| formula | case | functional | remark | result |
|---|---|---|---|---|
| SiCl₂SiCl₃ adsorbed on the Ni/Si-terminated NiSi(111) surface | - | rev-vdW-DF2 | - | shortest bond from adsorbate Si to surface Si 2.35 Å; d_max(Cl-Si) within the adsorbate 2.08 Å; d_Si–Si of the adsorbed species 2.36 Å |
| SiH2(NEt2)2 adsorbed on bare Si(100), with buckled dimers (p(2×2)) | not dissociated, surface concentration 0.42E14 cm-2 | r2SCAN+rVV10 | partly dissociated, with a bond stretched by over 18%; at best metastable, as a reacted form is lower in r2SCAN+rVV10 | shortest adsorbate Si–surface Si bond length 2.38 Å; shortest N(adsorbate)-Si(surface) bond length 1.88 Å; largest change in Si–N bond distance upon adsorption 0.434 Å; largest change in C–N bond distance upon adsorption 0.041 Å; largest change in Si–H bond distance upon adsorption -0.010 Å |
| SiHCH₃ adsorbed on the Si-terminated (10-11) surface of hexagonal MoSi₂ | - | rev-vdW-DF2 | - | shortest bond from adsorbate Si to surface Si 2.47 Å; shortest adsorbate-to-substrate Si–Mo bond distance 2.49 Å; shortest adsorbate-to-substrate H–Mo bond distance 1.79 Å; intra-adsorbate C–H bond length 1.10 Å; intra-adsorbate C–Si bond length 1.88 Å; intra-adsorbate Si–H bond length 1.84 Å |
| SiHCl adsorbed on Si-terminated NiSi2(111) | - | rev-vdW-DF2 | - | shortest bond from adsorbate Si to surface Si 2.42 Å; shortest adsorbate-to-substrate Si–Ni bond distance 2.82 Å; intra-adsorbate Si–H bond length 1.50 Å; intra-adsorbate Si–Cl bond length 2.11 Å |
| Si3H8 adsorbed on Si-terminated NbSi2(10-12) | - | rev-vdW-DF2 | some starts fell apart, so it may be short-lived | shortest bond from adsorbate Si to surface Si 2.52 Å; shortest adsorbate-to-substrate Si–Nb bond distance 2.66 Å; shortest adsorbate-to-substrate H–Nb bond distance 1.89 Å; d_max(Si-H) within the adsorbate 1.73 Å; d_max(Si-Si) within the adsorbate 2.47 Å |
| SiF₂ adsorbed on the clean Si-Co-Si-terminated CoSi₂(111) surface | not dissociated, surface concentration 0.91E14 cm-2 | r2SCAN+rVV10 | - | shortest adsorbate Si–surface Si bond length 2.40 Å; shortest Si(adsorbate)-Co(surface) bond length 2.16 Å; largest change in Si–F bond distance upon adsorption -0.013 Å |
| SiHOCH(CH₃)₂(ads) on Si-terminated TiSi₂(111), C54 phase | - | rev-vdW-DF2 | - | shortest bond from adsorbate Si to surface Si 2.50 Å; shortest adsorbate-to-substrate Si–Ti bond distance 2.54 Å; d_C–C of the adsorbed species 1.52 Å; intra-adsorbate C–O bond length 1.44 Å; intra-adsorbate O–Si bond length 1.65 Å; intra-adsorbate Si–H bond length 1.50 Å |